Simulation summary

compound, case, method, remark, "average back-bond ICOHP to Pt before surface modification (bonds that stay intact, surface Pt that receives 1 added I) [eV]", "average back-bond ICOHP to Pt after surface modification (unbroken bonds, surface Pt with 1 added I) [eV]"
"initially bare Pt(111), after adsorbing 5.0 I per nm²", 0.80 nm² cell, r2SCAN+rVV10, from a provisional projection; r2SCAN+rVV10's magnetism here may be an artefact, -1.08, -1.04